| compound | case | theory | remark | s-orbital spin population in the atom's PAW sphere [electrons] |
|---|---|---|---|---|
| a-InGaZnO₄ model prepared by cooling at 3 K/ps | H atom (neighbours Zn at 1.81 Å (which has 4 O), Zn at 1.88 Å (4 O); nearest O at 2.45 and 2.47 Å) with the most spin in its sphere at interstitial H (charge 0; as H on metal; nearest metals Zn at 1.8 Å, Zn at 1.9 Å, In at 2.5 Å, Ga at 2.8 Å and Zn at 3.4 Å) | HSE06 on r2SCAN geometries | a learned potential made the glass; the structure isn't a minimum in HSE06; this form is never the stable one in HSE06 | 0.246 |